Computed values

Crystal  Symmetry  Case  Method  Remark  Result
α-quartz SiO2  P3221  P on Si's site next to a vacancy of Si, net spin 1 μB at charge -2 and 0 μB at charge -3, in a metastable form at charge -3  HISS  one charge is never the lowest (negative U); an unsure charge correction; one vibration describes it poorly; such values missed their lab check  Huang–Rhys factor S for relaxation in charge state -2 from the geometry of charge state -3 60; effective vibrational quantum ħΩ at charge -2 along the generalized coordinate Q between charge states -2 and -3 21 meV; Huang–Rhys factor S for relaxation in charge state -3 from the geometry of charge state -2 84; effective vibrational quantum ħΩ at charge -3 along the generalized coordinate Q between charge states -2 and -3 20 meV; free-to-bound emission linewidth at 0 K (electron capture in charge state -2) 0.64 eV; free-to-bound emission linewidth at 0 K (hole capture in charge state -3) 0.50 eV
α-quartz germanium dioxide  -  substitutional Mg impurity at the Ge site, total spin moment of 0 μB in the 0 charge state and 1 μB in the -1 charge state, with a metastable structure in the -1 charge state  DD-r²SCAN  it has rearranged away from the named sites; one vibration describes it poorly; such values missed their lab check  Huang–Rhys factor S for relaxation in charge state 0 from the geometry of charge state -1 96; effective vibrational quantum ħΩ at charge 0 along the generalized coordinate Q between charge states 0 and -1 26 meV; effective vibrational quantum ħΩ at charge -1 along the generalized coordinate Q between charge states 0 and -1 29 meV; free-to-bound emission linewidth at 0 K (hole capture in charge state -1) 0.59 eV
4H-SiC  P63mc  Al on C's site, on the quasi-cubic site of C, net spin 1 μB at charge +4 and 2 μB at charge +3  HSE06  it has rearranged away from the named sites; the spin is unsure; one vibration describes it poorly; such values missed their lab check  Huang–Rhys factor S for relaxation in charge state +4 from the geometry of charge state +3 23; effective vibrational quantum ħΩ at charge +4 along the generalized coordinate Q between charge states +4 and +3 32 meV; Huang–Rhys factor S for relaxation in charge state +3 from the geometry of charge state +4 31; effective vibrational quantum ħΩ at charge +3 along the generalized coordinate Q between charge states +4 and +3 32 meV; free-to-bound emission linewidth at 0 K (electron capture in charge state +4) 0.26 eV